Calculated properties

With DFT (r2SCAN), we obtain for vacancy-mediated Zr diffusion on the Ti sublattice in rutile TiO2 (q=-4) (remark: this method missed its lab check) an energy barrier to migration along [0 0 1] of 2.09 eV.